Computed values

K2NiAs2 in Cmcm, no. 63 by r2SCAN -> magnetic moment 0.0 μ_B/atom